{"compound": "bare m-HfO2(-111) surface", "system": "C atom (bonded to H and 2 C; one of 4 alike) of intact adsorbed MgCp2, adsorbate coverage of 0.76 per nm²", "method": "r2SCAN ΔSCF on r2SCAN+rVV10 geometries", "remark": "not checked against measurements; partly dissociated, with a bond stretched by over 18%", "ΔBE(C 1s) vs. C bonded to H, 2 C and Mg in MgCp2(g) [eV]": -0.81, "ground-state (initial-state) contribution to the C 1s CLS relative to C bonded to H, 2 C and Mg in gas-phase MgCp2 [eV]": 0.65, "CLS_FS of C 1s with respect to C bonded to H, 2 C and Mg in gaseous MgCp2 [eV]": -1.46}
{"compound": "β-Si3N4(0001) with 6.0 NH2 and 6.0 NH per nm²", "system": "C atom (in a molecule with no bond to the surface; bonded to H, 2 C and Ru; one of 5 alike) of intact adsorbed (2,4-dimethylpentadienyl)(ethylcyclopentadienyl)ruthenium, coverage 0.67 per nm²", "method": "r2SCAN ΔSCF on r2SCAN+rVV10 geometries", "remark": "not checked against measurements", "core-level C 1s binding-energy shift (relative to C bonded to H, 2 C and Ru in gaseous Ru(EtCp)(dmpd), a mean over 5 such atoms) [eV]": -0.55, "initial-state part of the C 1s shift (relative to C bonded to H, 2 C and Ru in gaseous Ru(EtCp)(dmpd), a mean over 5 such atoms) [eV]": 0.12, "final-state (screening) part of the C 1s shift (relative to C bonded to H, 2 C and Ru in gaseous Ru(EtCp)(dmpd), a mean over 5 such atoms) [eV]": -0.67}
{"compound": "α-cristobalite SiO2(101) with 4.9 Q³ silanols/nm²", "system": "C atom (in C8H21N2Sn; bonded to 3 H and C; one of 3 alike) of the adsorbed product of the step O-H* + Sn(tBu)(NMe2)3 → O-Sn(tBu)(NMe2)2* + HNMe2, adsorbate coverage of 0.61 per nm²", "method": "HSE06 ΔSCF on r2SCAN+rVV10 geometries", "remark": "not checked against measurements; the product may have lower forms", "core-level C 1s binding-energy shift (relative to C bonded to 3 H and C in gaseous Sn(tBu)(NMe2)3) [eV]": 0.25}
{"compound": "clean α-Al2O3(0001)", "system": "C atom (bonded to 3 H and N; one of 4 alike) of intact adsorbed Zr(NEtMe)4, adsorbate coverage of 0.73 per nm²", "method": "r2SCAN ΔSCF on r2SCAN+rVV10 geometries", "remark": "not checked against measurements", "C 1s chemical shift relative to C bonded to 3 H and N in gaseous tetrakis(ethylmethylamido)zirconium, averaged over 4 such atoms [eV]": -0.28, "initial-state part of the C 1s shift (relative to C bonded to 3 H and N in gaseous Zr(NEtMe)4, a mean over 4 such atoms) [eV]": 0.57, "final-state (screening) part of the C 1s shift (relative to C bonded to 3 H and N in gaseous Zr(NEtMe)4, a mean over 4 such atoms) [eV]": -0.85}
{"compound": "4H-SiC", "system": "technetium substitutional on silicon (TcSi), 4H polytype, charge -1, on the Si site with 4 C at 1.89 to 1.90 Å, atom: C with 3 Si at 1.86 Å and 1 Tc at 2.02 Å, 2.0 Å from the defect", "method": "r2SCAN ΔSCF", "remark": "such values missed their lab check", "carbon 1s core-electron binding energy minus its value at the same site in the defect-free lattice [eV]": -0.81, "C 1s core-level shift with respect to the site-averaged pristine bulk value [eV]": -0.79, "C 1s BE shift due to initial-state effects, relative to the same lattice site in the pristine bulk [eV]": -0.57, "final-state contribution to the C 1s core-level shift relative to the same site in the perfect crystal [eV]": -0.24}
{"compound": "bare NiSi (010) substrate (Pnma axes, b < a, c)", "system": "C atom (bonded to H and 2 C, and to Ni of the surface; one of 2 alike) of adsorbed MgCp2 (with a ligand detached from its metal), adsorbate coverage of 0.89 per nm²", "method": "PBEsol ΔSCF on r2SCAN+rVV10 geometries", "remark": "not checked against measurements; the thin slab distorts; the surface is metastable, as it has a lower form; partly dissociated, with a bond stretched by over 18%; at best metastable, as a reacted form is lower", "core-level C 1s binding-energy shift (relative to C bonded to H, 2 C and Mg in gaseous MgCp2, after adding the adsorbate-free surface's work function) [eV]": -1.05}
{"compound": "Si(100)-(2×1):H with H–Si–Si–H dimers", "system": "C atom (in C5H7NiO2; bonded to O and 2 C; one of 2 alike) of the adsorbed product of the step Si-H* + Ni(acac)2 → Si-Ni(acac)* + Hacac, adsorbate coverage of 0.85 per nm²", "method": "r2SCAN ΔSCF on r2SCAN+rVV10 geometries", "remark": "not checked against measurements; the product may have lower forms; less sure, as electrons probably drifted into a level that the hole pulls down", "core-level C 1s binding-energy shift (relative to C bonded to O and 2 C in gaseous Ni(acac)2) [eV]": -1.13, "final-state (screening) part of the C 1s shift (relative to C bonded to O and 2 C in gaseous Ni(acac)2) [eV]": -1.47}
{"compound": "pristine wurtzite ZnO(10-10)", "system": "C atom (in C9H21O3Ti; bonded to 3 H and C; C-C 1.52 Å; one of 2 alike) of the adsorbed product of the step Ti(OiPr)4 → Ti(OiPr)3* + OiPr*, adsorbate coverage of 0.75 per nm²", "method": "r2SCAN ΔSCF on r2SCAN+rVV10 geometries", "remark": "not checked against measurements; the product may have lower forms", "core-level C 1s binding-energy shift (relative to C bonded to 3 H and C in gaseous Ti(OiPr)4) [eV]": 0.63, "initial-state part of the C 1s shift (relative to C bonded to 3 H and C in gaseous Ti(OiPr)4) [eV]": 1.47, "final-state (screening) part of the C 1s shift (relative to C bonded to 3 H and C in gaseous Ti(OiPr)4) [eV]": -0.84}
{"compound": "Ru(0001) with 1 ML of H in fcc sites", "system": "C atom (in a molecule with no bond to the surface; bonded to 2 H, C and Ga; one of 3 alike) of intact adsorbed GaEt3, adsorbate coverage of 0.99 per nm²", "method": "RPBE ΔSCF on r2SCAN+rVV10 geometries", "remark": "not checked against measurements", "core-level C 1s binding-energy shift (relative to C bonded to 2 H, C and Ga in gaseous GaEt3, after adding the adsorbate-free surface's work function) [eV]": -1.45}
{"compound": "clean C54 TiSi2(001) surface", "system": "C atom (bonded to H and C, and to Si and Ti of the surface; one of 2 alike) of intact adsorbed C2H2, adsorbate coverage of 0.64 per nm²", "method": "PBEsol ΔSCF on r2SCAN+rVV10 geometries", "remark": "not checked against measurements; the thin slab distorts; the surface is metastable, as it has a lower form", "vacuum-referenced C 1s binding-energy shift ΔEb (adsorbate-free work function φ added) from C attached to H and C in gaseous C2H2 [eV]": -4.40}
{"compound": "hydroxylated monoclinic ZrO2(-111), with 4.5 bridging OH per nm²", "system": "C atom (bonded to 2 F and C, and to O of the surface) of intact adsorbed hexafluorobutadiene, coverage 0.75 per nm²", "method": "PBEsol ΔSCF on r2SCAN+rVV10 geometries", "remark": "not checked against measurements", "C 1s binding energy shift relative to C bonded to 2 F and C in gas-phase C4F6 [eV]": -0.62}
{"compound": "adsorbate-free Cu (111) facet", "system": "C atom (bonded to 3 H and N; one of 8 alike) of intact adsorbed Sn(NMe2)4, adsorbate coverage of 0.67 per nm²", "method": "r2SCAN ΔSCF on r2SCAN+rVV10 geometries", "remark": "not checked against measurements; partly dissociated, with a bond stretched by over 18%; at best metastable, as a reacted form is lower; a charge-transfer final state, so the main line may lie higher", "vacuum-referenced C 1s binding-energy shift (using the adsorbate-free surface work function) relative to C bonded to 3 H and N in gaseous Sn(NMe2)4 [eV]": -0.94, "final-state (screening) part of the C 1s shift (relative to C bonded to 3 H and N in gaseous Sn(NMe2)4, after adding the adsorbate-free surface's work function) [eV]": -1.56}
{"compound": "bare AlN(10-10)", "system": "C atom (bonded to 2 H, N and C; C-N 1.45 Å, C-C 1.53 Å; one of 3 alike) of intact adsorbed Hf(NEtMe)4, coverage 0.59 per nm²", "method": "r2SCAN ΔSCF on r2SCAN+rVV10 geometries", "remark": "not checked against measurements; partly dissociated, with a bond stretched by over 18%; at best metastable, as a reacted form is lower", "C 1s BE shift from C with 2 H, N and C as bonded neighbors in TEMAH vapor [eV]": 0.18, "ΔBE_initial(C 1s) vs. C bonded to 2 H, N and C in gaseous Hf(NEtMe)4 [eV]": 1.11, "final-state effect on the C 1s core-level binding-energy shift relative to C bonded to 2 H, N and C in gas-phase tetrakis(ethylmethylamido)hafnium (TEMAH) [eV]": -0.93}
{"compound": "adsorbate-free Mo (110) facet", "system": "C atom (bonded to 3 H and C; one of 4 alike) of intact adsorbed Hf(NEtMe)4, adsorbate coverage of 0.65 per nm²", "method": "r2SCAN ΔSCF on r2SCAN+rVV10 geometries", "remark": "not checked against measurements; a charge-transfer final state, so the main line may lie higher", "core-level C 1s binding-energy shift (relative to C bonded to 3 H and C in gaseous Hf(NEtMe)4, after adding the adsorbate-free surface's work function) [eV]": -0.03, "final-state (screening) part of the C 1s shift (relative to C bonded to 3 H and C in gaseous Hf(NEtMe)4, after adding the adsorbate-free surface's work function) [eV]": -1.70}
{"compound": "TiN(111) with a complete NH monolayer at the would-be N positions", "system": "C atom (in C6H18N3Ti; bonded to 2 H, N and C; one of 2 alike) of the adsorbed product of the step N-Ti(NEtMe)3* + NH3 → N-Ti(NH2)(NEtMe)2* + HNEtMe (earlier: Ti(NEtMe)4 binds at N-H and loses NEtMe as HNEtMe), adsorbate coverage of 1.08 per nm²", "method": "r2SCAN ΔSCF on r2SCAN+rVV10 geometries", "remark": "not checked against measurements; an idealized termination; the product may have lower forms; the hole is probably overscreened in this small cell", "core-level C 1s binding-energy shift (relative to C bonded to 2 H, N and C in gaseous Ti(NEtMe)4, after adding the adsorbate-free surface's work function) [eV]": -2.13, "final-state (screening) part of the C 1s shift (relative to C bonded to 2 H, N and C in gaseous Ti(NEtMe)4, after adding the adsorbate-free surface's work function) [eV]": -1.26}
{"compound": "SiO2 on the {0001} faces of 4H-SiC", "system": "C atom (bonded to 1 H at 1.09 Å and 3 Si at 1.86 to 1.87 Å; bonded to the added H; 3.9 Å into the 4H-SiC from the interface at the Si face (0001) of 4H-SiC) at a Si vacancy with added 2 H (charge 0; 3.0 Å into the 4H-SiC from the interface at the Si face (0001) of 4H-SiC) in a stack", "method": "PBEsol ΔSCF on HSE06 geometries", "remark": "atoms' shifts narrowly missed their lab check; one small model of the interface", "defect-induced shift in the C 1s binding energy of the same atom [eV]": -0.06, "initial-state term of ΔEB(C 1s) relative to the same atom in the defect-free model [eV]": -0.27, "final-state relaxation contribution to the C 1s BE shift vs. the same atom with no defect [eV]": 0.21}
{"compound": "adsorbate-free (100) surface of Si0.5Ge0.5 with p(2×2)-ordered tilted dimers", "system": "C atom (in CH3; bonded to 3 H, and to Si of the surface) of reacted AlMe2Cl (split into CH3AlCl (on Ge and Si) and CH3 (on Si)), adsorbate coverage of 0.82 per nm²", "method": "PBEsol ΔSCF on r2SCAN+rVV10 geometries", "remark": "not checked against measurements; one random arrangement of the alloy; other products may be lower", "C 1s core-level shift (CLS) referenced to C coordinated by 3 H and Al in the free AlMe2Cl molecule [eV]": -1.17}
{"compound": "bare, unpassivated (110) NiAl", "system": "C atom (bonded to H and 2 C; one of 4 alike) of adsorbed MgCp2 (with a ligand detached from its metal), adsorbate coverage of 1.08 per nm²", "method": "RPBE ΔSCF on r2SCAN+rVV10 geometries", "remark": "not checked against measurements; partly dissociated, with a bond stretched by over 18%", "core-level C 1s binding-energy shift (relative to C bonded to H, 2 C and Mg in gaseous MgCp2, after adding the adsorbate-free surface's work function) [eV]": -1.39}
{"compound": "hydroxylated anatase TiO2(001) surface (4.7 terminal OH/nm²)", "system": "C atom (bonded to 2 H and 2 C) of intact adsorbed Si(nPr)Cl3, adsorbate coverage of 0.78 per nm²", "method": "PBEsol ΔSCF on r2SCAN+rVV10 geometries", "remark": "not checked against measurements; the real surface's full reconstruction is left out", "core-level C 1s binding-energy shift (relative to C bonded to 2 H and 2 C in gaseous Si(nPr)Cl3) [eV]": -1.16}
{"compound": "hydroxylated β-Ga2O3(010), with 5.8 terminal OH and 5.8 bridging OH per nm²", "system": "C atom (in C8H24N4Ta; bonded to 3 H and N; one of 8 alike) of the adsorbed product of the step O-H* + Ta(NMe2)5 → O-Ta(NMe2)4* + HNMe2, coverage 0.73 per nm²", "method": "PBEsol ΔSCF on r2SCAN+rVV10 geometries", "remark": "not checked against measurements; the product may have lower forms", "ΔEb C 1s relative to C bonded to 3 H and N in PDMAT vapor [eV]": -0.52}
{"compound": "a-InGaZnO4 (6.9 OH/nm²)", "system": "C atom (in C6H16N2Zr; bonded to 3 H and C; one of 2 alike) of the adsorbed product of the step O-H* + O-Zr(NEtMe)3* → (O)2Zr(NEtMe)2* + HNEtMe (earlier: Zr(NEtMe)4 binds at O-H and loses NEtMe as HNEtMe), adsorbate coverage of 0.86 per nm²", "method": "PBEsol ΔSCF on r2SCAN+rVV10 geometries", "remark": "not checked against measurements; one small patch, and a learned potential made the glass; the surface is metastable, as it has a lower form; the product may have lower forms", "C 1s binding energy shift vs. C bonded to 3 H and C in gas-phase TEMAZ [eV]": -0.97}